Calculated properties

DFT-r2SCAN run on Ba2TbWO6 (space group Fm-3m) finished: shear modulus of elasticity = 70 GPa, modulus of elasticity = 183 GPa